Within DFT-r2SCAN, O8 Rh1 Sr4 Ta1 [Cmmm] is found to have an average frequency weighted by the Sr partial VDOS of 133 cm⁻¹, an average frequency weighted by the Rh partial VDOS of 268 cm⁻¹, an average frequency weighted by the Ta partial VDOS of 192 cm⁻¹ and an average frequency weighted by the O partial VDOS of 400 cm⁻¹. C1b MnNiSb was studied in DFT-r2SCAN, where its average frequency weighted by the Mn partial VDOS equals 171 cm⁻¹, its average frequency weighted by the Ni partial VDOS equals 196 cm⁻¹ and its average frequency weighted by the Sb partial VDOS equals 141 cm⁻¹. Within r2SCAN+rVV10, Zn(H2PO4)2·2H2O [P21/c] is found to have an average frequency weighted by the Zn partial VDOS of 160 cm⁻¹, an average frequency weighted by the H partial VDOS of 1641 cm⁻¹, an average frequency weighted by the P partial VDOS of 634 cm⁻¹ and an average frequency weighted by the O partial VDOS of 493 cm⁻¹. Within DFT-r2SCAN, CaNbSi2O7 [C2] is found to have an average frequency weighted by the Ca partial VDOS of 215 cm⁻¹, an average frequency weighted by the Nb partial VDOS of 236 cm⁻¹, an average frequency weighted by the Si partial VDOS of 585 cm⁻¹ and an average frequency weighted by the O partial VDOS of 492 cm⁻¹.